First-principles data

According to DFT (PBEsol), the (100) face of Rh2Sb (rhodium antimonide) (Pnma) (film thickness 8.5 Å) has a density of states within about 0.4 eV of the Fermi level of 0.876 states/eV per atom. At the r²SCAN+D3(BJ) level, a V_Sr^{0} center in SrRh2Sn2 intermetallic (P4/nmm) (30-atom supercell) shows a density of states within about 0.4 eV of the Fermi level of 0.504 states/eV per atom. According to r2SCAN meta-GGA, an As_Se center in MgAg2SnSe4 (magnesium silver tin selenide) (I-42m) (12.5% As doping) has a lattice constant a of 5.887 Å, a lattice constant c of 12.58 Å, a mean distance from the doped site to its 4 nearest neighbours of 2.558 Å and a change in volume per atom of -0.692 %. At the rev-vdW-DF2 level, a Bi_Pt center in TiPtTe4 (titanium platinum telluride) (P-3m1) (1 out of 4) (remark: doubtful: it includes the strain energy of another functional's geometry) shows a substitution energy of 1.69 eV. At the DFT-LDA level, the (100) face of PuOs2Si2 (plutonium osmium silicide) (I4/mmm) (film thickness 8.2 Å) shows a work function of 4.66 eV. According to rVV10, LuScS2Br2 (Pmm2) has a volume of 26.8 Å³ per atom. At the DFT (PBEsol) level, the (110) face of Nb5Ru intermetallic (P4/mmm) (film thickness 4.5 Å) shows a work function of 4.36 eV. At the PBEsol+DMFT level, the (10-10) face of Ti6CoS2 (titanium cobalt sulfide) (P-62m) (film thickness 5.8 Å) shows a largest lasting moment of a d shell in the paramagnet of 0.394 μB, a largest instantaneous moment of a d shell of 1.704 μB and a mass enhancement of the quasiparticles of 1.327. At the r²SCAN+SOC level, Hf substituting for Sc in ScBiRu2O6 (R3) (1 in 4) (remark: doubtful: it includes the strain energy of another functional's geometry) shows a substitution energy of 0.11 eV. According to rVV10, Fe3Ni (R-3m) has a density of states within about 0.4 eV of the Fermi level of 1.019 states/eV per atom, a spin polarisation near the Fermi level of -36.37 % and a largest spin moment on one atom of 2.509 μB. At the r²SCAN+SOC level, the (010) face of WRhPt intermetallic (Imm2) (film thickness 9.7 Å) shows a work function of 4.89 eV. At the SCAN+rVV10 level, a (110)-oriented half-Heusler ZrNiBi surface (film thickness 11.0 Å) (remark: doubtful: it includes the strain energy of another functional's geometry) shows a surface energy of 1.16 J/m². According to HSE06 hybrid DFT, the (010) surface of In4GaPSb4 (Cm) (6.7 Å film) has an electron affinity of 4.24 eV. According to PET-OMat-S (machine-learned potential), Ni3Ge4 (nickel germanide) (C2/m) has a lowest optical phonon at the zone centre (negative if imaginary) of 109.4 cm⁻¹. According to r²SCAN+rVV10, VW3Cr4 intermetallic (P4/mmm) has a density of states within about 0.2 eV of the Fermi level of 0.562 states/eV per atom. At the HSE06+D3 level, InSbS3 (C2/m) shows a lattice constant a of 19.20 Å, a lattice constant b of 3.975 Å, a lattice constant c of 6.443 Å, a density of 4.505 g/cm³, a mean distance to the nearest neighbour of 2.519 Å and a β of the conventional cell of 93.75 °. At the BEEF-vdW level, the (001) face of Ta6WMo5 intermetallic (Immm) (film thickness 20.3 Å) (remark: doubtful: it includes the strain energy of another functional's geometry) shows a surface energy of 2.80 J/m². At the HISS level, the (11-20) face of Y2PtTe (yttrium platinum telluride) (R-3m) (film thickness 10.2 Å) shows a work function of 3.44 eV. According to r2SCAN meta-GGA, Pt9Cu2In (P4/mmm) has a density of states within about 0.4 eV of the Fermi level of 0.786 states/eV per atom. At the BEEF-vdW level, the (11-20) surface of Pt2NiAg (R-3m) (8.2 Å film) shows a density of states within about 0.2 eV of the Fermi level of 1.217 states/eV per atom, a spin polarisation near the Fermi level of -56.31 % and a largest spin moment on one atom of 0.919 μB. According to PBEsol+DMFT, a (10-10) slab of Ca3MnGa3Ge2 (calcium manganese gallium germanide) (thickness t ≈ 12 Å (ordered-cell indices), Mg substitution at the outermost Ca sites) has a largest lasting moment of a d shell in the paramagnet of 3.162 μB and a largest instantaneous moment of a d shell of 3.357 μB. At the HSE06 hybrid DFT level, a Li_Ge center (site 1 of 3) in Sn2Ge3S2Se3 (Cm) (1 out of 9) shows a calculated widest gap near the Fermi level of 0.215 eV and a calculated gap between filled and empty levels of 0.000 eV. According to HSE06 hybrid DFT, a S_O center in SrCu2O4 (strontium copper oxide) (I41/a) (1 out of 16) has a lattice constant a of 6.065 Å, a lattice constant c of 9.512 Å, a mean distance from the doped site to its 2 nearest neighbours of 2.104 Å and a change in volume per atom of 4.427 %. At the r2SCAN meta-GGA level, IrAl3 (Pnma) (remark: doubtful: it relaxed to a cell whose proportions differ from the given one's by over 8%) shows a volume of 15.3 Å³ per atom.